crystal & space group & case & functional & remark & result \\
\hline
KNbSe3 & R3m, rhombohedral & at 4.5 GPa & DFT (r2SCAN) & - & average volume per atom 25.4 Å3/atom \\
Pb2SbNbO6 & Amm2, orthorhombic & -1% biaxial strain in the (010) plane & DFT (PBE) & - & maximum distance from O to its first-shell neighbors 2.001 Å \\
Si4C3Ge & Amm2, orthorhombic & +1% uniaxial strain along [001] & DFT (PBEsol) & - & average volume per atom 12.6 Å3/atom \\
Mg6S5Se & P3m1, trigonal & - & DFT (r2SCAN) & doubtful: it includes the strain energy of another functional's geometry & formation enthalpy -1.63 eV/atom \\
IrAgCuIn & Pmmm, orthorhombic & -1.5% biaxial strain in the (001) plane & DFT (PBEsol) & - & mean density of states in a window of roughly ±0.2 eV centred on E_F 0.253 states/eV per atom; mean magnitude of the group velocity on the Fermi surface 7.050 10⁵ m/s; strain energy 6.513 meV per atom \\
Cr2NiCAs & Amm2, orthorhombic & - & DFT (PBE) & - & net magnetization 0.00 μB per atom \\
Li2CuGaAs2 & R3m, rhombohedral & at 10 GPa & LAK & doubtful: so small a gap may close between the k-points & computed bandgap energy 0.02 eV \\
Sn2SSe & Pmn21 & - & rev-vdW-DF2 & - & average volume per atom 25.9 Å3/atom \\